SevenNet-0 (machine-learned potential) gives Ba1 C1 O1 Ti1 in P3m1, trigonal (remark: doubtful: it relaxed to a cell whose proportions differ from the given one's by over 8%) a formation energy per atom of -1.08 eV per atom.

PET-OMAD-S (machine-learned potential) predicts that Hf1 N3 Nb1 Zr1 in P3m1, trigonal has a formation energy per atom of -1.70 eV per atom.

r2SCAN meta-GGA gives Ta2NbN3 in P-6 a formation energy per atom of -1.38 eV per atom.

PET-OMAD-S (machine-learned potential) gives Ge5SSeTe3 in I4mm a formation energy per atom of -0.13 eV per atom.

GGA-PBE predicts that Co3 In3 Tl4 in Im3̄m, cubic has a formation energy per atom of 0.23 eV per atom.

MACE-MPA-0 (machine-learned potential) gives As1 Cl2 Cs1 Sr2 in P6̄m2, hexagonal a formation energy per atom of -1.73 eV per atom.

SevenNet-l3i5 (machine-learned potential) predicts that Co2Si in Pnma has a formation energy per atom of -0.50 eV per atom. In experiments on it, the formation enthalpy is -27.6 kcal/mol (298 K, listed as formation energy).

PBE+U gives MnCrGaO4 in Imma a formation energy per atom of -2.02 eV per atom.

GGA-PBEsol predicts that In8PAs7 in I-42m has a formation energy per atom of -0.20 eV per atom.

LAK gives Pt1 Se4 W1 in Pmn2₁, orthorhombic (remark: doubtful: it includes the strain energy of another functional's geometry) a formation energy per atom of -0.18 eV per atom.

GGA-PBEsol predicts that Ca1 Mg4 Y1 in P6̄m2, hexagonal has a formation energy per atom of -0.09 eV per atom.

rev-vdW-DF2 gives Mo3 Se2 Te6 W1 in Cm, monoclinic a formation energy per atom of -0.30 eV per atom.

r2SCAN meta-GGA predicts that Al1 C2 Mo1 Ti2 in P6₃mc, hexagonal has a formation energy per atom of -0.75 eV per atom.

GGA-PBE predicts that Cs1 Li1 Nb2 O6 in R3m, rhombohedral has a formation energy per atom of -2.38 eV per atom.

GGA-PBEsol gives Ir1 Pt3 Si4 in Pm, monoclinic a formation energy per atom of -0.77 eV per atom.

GGA-PBE gives MnCu3 in Cmmm (remark: not the ground state; doubtful: it includes the strain energy of another functional's geometry) a formation energy per atom of 0.15 eV per atom.